Simulation summary

Mg3Zr2O7 in Cmc21 by r²SCAN => electron effective mass 2.71 m_e
B2 AlPt, +0.75% (001) biaxial strain by r²SCAN => density of states within about 0.2 eV of the Fermi energy 0.319 states/eV per atom, elastic strain energy 1.065 meV atom⁻¹, half-trace of the in-plane stress tensor (compression negative) 0.829 GPa